Calculated properties

rhombohedral IGZO (R3m), Ti replacing Ga (Ti_{Ga}), ordered model, charge +1, no free-carrier scattering, 1e20 defects/cm³ by HSE06 (partly with r2SCAN force constants) + T-matrix and Boltzmann transport (remark: the same calculation in r2SCAN missed its lab check on dopants that give free carriers; the defect's scattering is probably a little low; the real, disordered material conducts heat much less well) -> average phonon-defect scattering rate at 4 THz 11 ns⁻¹
3C-carborundum (F-43m), Pb replacing C (Pb_{C}), charge +3, 3 unpaired electrons, no free-carrier scattering, 1e20 defects/cm³ by HSE06 (partly with r2SCAN force constants) + T-matrix and Boltzmann transport (remark: the same calculation in r2SCAN missed its lab check on dopants that give free carriers; the defect's scattering is probably a little low; leaves out scattering by the defect's spin or reorientation; from a small supercell, whose images affect the defect strongly) -> average phonon-defect scattering rate at 2 THz 34 ns⁻¹, average phonon-defect scattering rate at 3 THz 92 ns⁻¹, average phonon-defect scattering rate at 4 THz 28 ns⁻¹, average phonon-defect scattering rate at 6 THz 46 ns⁻¹, average phonon-defect scattering rate at 8 THz 160 ns⁻¹, average phonon-defect scattering rate at 12 THz 170 ns⁻¹